DFT results

According to r²SCAN+rVV10, TaRbSiS<sub>5</sub> in P-1, no. 2 has an E<sub>f</sub> of -1.15 eV atom⁻¹. According to r²SCAN+U, Li2PuMo2O10 in P-1 has a ΔE<sub>hull</sub> of 7 meV atom⁻¹ and a density of 4.48 g/cm³. At the r²SCAN + spin-orbit coupling level, chalcopyrite GaAlAs2 in I-42d shows a SO split-off energy of 0.31 eV, a hole-band spin splitting of 0.00 meV and a conduction-band spin splitting of 0.00 meV. According to r2SCAN, Al<sub>7</sub>Cu<sub>2</sub>YCa<sub>2</sub> in R-3m, no. 166 has an ω<sub>p</sub> of 4.10 eV, a root mean square (RMS) electron velocity on the Fermi surface of 5.78 ×10⁵ m/s, a ρ<sub>0</sub> × λ of 17.9 ×10⁻¹⁶ Ω m², a smallest principal plasma frequency of 3.16 eV, an ω<sub>p</sub>,max of 4.50 eV and a product of resistivity and electron mean free path along the most favourable axis of 14.9 ×10⁻¹⁶ Ω m². According to r2SCAN, BiZnNi in P2<sub>1</sub>/m, no. 11 has an ω<sub>p</sub> of 4.69 eV, a root mean square (RMS) electron velocity on the Fermi surface of 6.92 ×10⁵ m/s, a ρ<sub>0</sub> × λ of 16.1 ×10⁻¹⁶ Ω m², a smallest principal plasma frequency of 3.74 eV, an ω<sub>p</sub>,max of 5.20 eV and a product of resistivity and electron mean free path along the most favourable axis of 13.0 ×10⁻¹⁶ Ω m². At the r2SCAN level, Ga<sub>8</sub>In in I4/mmm, no. 139 shows a first-neighbor distance r(Ga–Ga) of 2.75 Å and a shortest In–Ga bond length of 2.95 Å. According to r2SCAN, Tl4Cd3F10 in I4/mmm has a shortest Cd–F bond length of 2.21 Å and a shortest Tl–F bond length of 2.59 Å. According to r2SCAN, Mg<sub>2</sub>BaO<sub>3</sub> in Immm, no. 71 has a m<sub>h</sub>* (∥ b) of 0.63 m_0, a hole effective mass along the a axis of 1.6 m_0 and a m<sub>h</sub>* (∥ c) of 2.7 m_0. According to r2SCAN, TaRu2Pt in P4/mmm has a single-crystal elastic constant C11 of 486 GPa, a single-crystal elastic constant C12 of 194 GPa, a single-crystal elastic constant C13 of 233 GPa, a single-crystal elastic constant C33 of 437 GPa, a single-crystal elastic constant C44 of 230 GPa and a single-crystal elastic constant C66 of 207 GPa. According to r²SCAN+rVV10, AsOF in P2<sub>1</sub>, no. 4 has an E<sub>f</sub> of -1.74 eV atom⁻¹. According to r2SCAN, AuIr<sub>2</sub>Ti<sub>3</sub> in P4/mmm, no. 123 has a normalized volume derivative of the magnetic moment, (V/M)(dM/dV) of 1.61 and a bulk modulus B of 196 GPa. According to r2SCAN, AlZnLa<sub>2</sub> in Fm-3m, no. 225 has a La 5d contribution to N(E<sub>F</sub>) in states per eV per La atom of 1.27, a La 4f contribution to N(E<sub>F</sub>) in states per eV per La atom of 0.13, a Zn 3d contribution to N(E<sub>F</sub>) in states per eV per Zn atom of 0.014 and an Al 3p contribution to N(E<sub>F</sub>) in states per eV per Al atom of 0.60.